Compound & Symmetry & Case & Method & Remark & Result \\
\hline
NbVCo$_{10}$ & C2/m & - & r2SCAN meta-GGA & doubtful & magnetic moment per atom 1.07 μ_B/atom \\
C4N6 & Cmce & at 2 GPa & CAM-B3LYP & - & computed minimum direct energy gap 6.204 eV \\
SbGeSi$_{6}$ & R3 & - & OFR2 & - & DOS near E$_{F}$ (about ±0.2 eV) 0.317 states/eV per atom \\
CoPb2 & I4/mcm & - & r2SCAN meta-GGA & - & bulk modulus 84 GPa \\